Simulation summary

We ran r²SCAN with semicore states on an O atom (bonded to 1 In, 1 Ga and 1 Zn at 1.87 to 2.07 Å) in non-crystalline InGaZnO4 formed by cooling at 270 kelvin per picosecond (quenched structure 4, no defects) (remark: such values missed their lab check; a learned potential made the glass) and found that its ¹⁷O NMR quadrupolar coupling parameter C_Q is 5.59 MHz.